Simulation summary

Q: What does r2SCAN+rVV10 give for InAg<sub>2</sub>SbO<sub>6</sub> (No. 73)?
A: The formation energy from the elements is -1.1 eV atom⁻¹.